Computed values

crystal	symmetry	functional	remark	net spin moment [μB/atom]
orthorhombic FeCo<sub>2</sub>Pd<sub>3</sub>	Cmmm, no. 65	DFT (r2SCAN)	-	1.4
orthorhombic YNi<sub>4</sub>Ru	Cmmm, no. 65	DFT (r2SCAN)	-	0.5
trigonal AlSn<sub>3</sub>SbI<sub>8</sub>Cl<sub>4</sub>	P-3, no. 147	DFT (r2SCAN)	-	0.0
monoclinic SrLaZnTaO<sub>6</sub>	P2<sub>1</sub>, no. 4	hybrid DFT (HSE06)	-	0.0
rhombohedral Al<sub>8</sub>C<sub>3</sub>N<sub>4</sub>	R-3m, no. 166	hybrid DFT (HSE06)	-	0.0
cubic Cs<sub>2</sub>AgLuCl<sub>6</sub>	Fm-3m, no. 225	r²SCAN+rVV10	-	0.0
tetragonal Be<sub>15</sub>Tl<sub>2</sub>Ge<sub>15</sub>P<sub>32</sub>	P-4, no. 81	r²SCANh	-	0.0
DySF	P4/nmm	r²SCAN+rVV10	4f moments left out	0.0
CuBe3AlO5	R3m	DFT (r2SCAN)	-	0.0
hexagonal NaTlF<sub>4</sub>	P6<sub>3</sub>mc, no. 186	r²SCAN+rVV10	-	0.0
orthorhombic Ni<sub>3</sub>O<sub>2</sub>(BO<sub>3</sub>)	Pbam, no. 55	r²SCAN+U	-	0.3
Si2BC2P	Cmc21	r²SCAN+rVV10	-	0.0